Computed values

AlSn3Cu2 in #42
functional: BEEF-vdW
mean atomic volume: 20.3 Å³ per atom

Ba2BiNbO6 in C2/m, +1.6% uniaxial strain along [001], other dimensions held
functional: GGA-PBEsol
lowest optical-branch frequency at the BZ center (negative for an imaginary mode): 48.48 cm^-1
one-third of the trace of the high-frequency dielectric tensor: 6.074
polarization-averaged long-wavelength refractive index: 2.465

HfNi4Pt in #216
functional: SevenNet-l3i5 (machine-learned potential)
polycrystalline P-wave velocity: 4.709 km s⁻¹
transverse acoustic velocity v_T in polycrystalline form: 2.282 km s⁻¹
elastic Debye temperature θ_D: 326.3 K

BeCd3SeTe3 in #8
functional: PET-OMAD-S (machine-learned potential)
bulk modulus B_0: 45 GPa

Cs2Na2Mg4Sb3As in #107
functional: r2SCAN meta-GGA
remark: doubtful
one-third of the trace of the high-frequency dielectric tensor: 6.713
polarization-averaged long-wavelength refractive index: 2.591

PbSnSeS in Pmm2, +3% biaxial strain in the (100) plane
functional: SevenNet-l3i5 (machine-learned potential)
strain energy: 10.50 meV per atom
average in-plane stress (tensile positive): 1.919 GPa

SbAl3BAs5 in #160
functional: PET-OMat-S (machine-learned potential)
C11: 94.59 GPa
C12: 39.75 GPa
C13: 34.21 GPa
C33: 121.2 GPa
C44: -33.30 GPa

MnCoSi4 in P4/mmm
functional: TASK
calculated band-gap energy: 0.00 eV